[TASK] V_O near the a-Al2O3/a-In3GaZn2O8 interface, 2.1 Å into the amorphous Al2O3 from interface 2, at a site bonded to 2 Al (remark: one site in one model; one charge is only metastable; not converged with the cell's size; a lower structure may be missing; the same calculation in HSE06 missed its lab check): Fermi level above the amorphous In3GaZn2O8 VBM at which charge states +2 and +1 have equal formation energy = 2.57 eV, Fermi level above the amorphous In3GaZn2O8 VBM at which charge states +2 and 0 have equal formation energy = 2.20 eV
[HISS] V_O near the a-HfO2/a-In3GaZn2O8 interface, 0.7 Å into the amorphous In3GaZn2O8 from interface 2, at a site bonded to 1 Hf + 3 In (remark: one site in one model; a metastable level in HSE06; the glass itself may hold the carrier; the same calculation in HSE06 missed its lab check): Fermi level above the amorphous In3GaZn2O8 VBM at which charge states +1 and 0 have equal formation energy = 2.68 eV